Calculated properties

The reaction O-Sn(OMe)3* + NH3 → O-Sn(NH2)(OMe)2* + MeOH (co-reactant's ligand exchange; following O-H* + Sn(OMe)4 → O-Sn(OMe)3* + MeOH; the grafted Sn is bonded to one O and one OH of the surface) on α-cristobalite SiO2(101) with 4.9 single silanols per nm² (1.63 nm² cell) was studied in RPBE//r2SCAN+rVV10 (remark: r2SCAN+rVV10 missed its lab check on barriers), where its activation energy from the adsorbed state equals 0.47 eV, its transition-state energy relative to the separated reactants equals -0.08 eV, its reverse energy barrier from the product state before desorption equals 0.05 eV and its overall barrier height including desorption, max(Ej − Ei) over all states i and later states j equals 0.65 eV.
The reaction H2S(g) → S(surface) + H2(g) on clean Rh(111) surface after uptake of 8.0 S atoms/nm² (0.75 nm² cell) was studied in r2SCAN+rVV10 (remark: this method missed its lab check; r2SCAN+rVV10's magnetism here may be an artefact), where its cumulative average reaction energy up to this coverage, starting from zero equals -1.89 eV.
The etch step (*N)SiF3 + HF(g) + HF(g) → *NH + HF(g) + SiF4(g) (HF breaking the last Si-N back bond, with a second HF as the proton's relay; once the site has reacted with 2 HF) on β-phase Si3N4 (0001) surface functionalized with fluorine at 6.0 atoms/nm² and NH at 6.0 groups/nm² (1.50 nm² cell) was studied in RPBE//r2SCAN+rVV10 (remark: not checked against measurements), where its pre-reaction coadsorption energy of the two molecules (negative values indicate binding) equals -0.31 eV, its reaction energy from separated reactants to separated products equals -1.35 eV, its ΔE (separated reactants → adsorbed products) equals -1.28 eV and its E_des (both gaseous products together) equals -0.07 eV.
Within r2SCAN molecular dynamics, the recoil ejection of F from the surface of fluorinated anatase TiO2(101), with 5.2 terminal F and 5.2 bridging F per nm² (kick along the outward normal to the F atom, which has 1 F-Ti bond to the surface and is outermost, 1.16 nm² cell at 0 K, one trajectory after a recoil of 6.392 eV) is found to have a m(F) within the atomic spheres at t = 7.02 fs of 0.00 Bohr magnetons, a m(F) within the atomic spheres at t = 15.72 fs of 0.00 Bohr magnetons, a m(F) within the atomic spheres at t = 27.25 fs of 0.32 Bohr magnetons, a m(F) within the atomic spheres at t = 39.7 fs of 0.48 Bohr magnetons and a m(F) within the atomic spheres at t = 57.43 fs of 0.61 Bohr magnetons.